Calculated properties

Within r²SCAN+rVV10, a surface O atom (bonded to 4 La; 0.7 Å below the adsorbate-free surface's top heavy atom) beside intact adsorbed acetylacetone (enol) on bare hexagonal La2O3(0001) (coverage 0.83 per nm²) (remark: at best metastable, as a reacted form is lower) is found to have a smallest bonded O–La distance of 2.31 Å and a maximum O–La bond length of 2.83 Å.